DFT results

- InP, phosphorus–magnesium complex (P_In–Mg_In), charge -1, atom: P with 3 P at 2.21 to 2.26 Å, part of the defect: PBEsol ΔSCF on r2SCAN geometries (remark: such values missed their lab check, which had only other elements; one k-point can split like atoms by about 0.3 eV) P 2p core-level shift relative to the perfect crystal 1.24 eV
- GaP, silicon–silicon complex (Si_Ga–Si_Ga), charge 0, atom: P with 2 Si at 2.25 to 2.28 Å and 2 Ga at 2.39 Å, 2.3 Å from the defect: PBEsol ΔSCF on r2SCAN geometries (remark: such values missed their lab check, which had only other elements; one k-point can split like atoms by about 0.3 eV) P 2p core-level shift relative to the perfect crystal 0.26 eV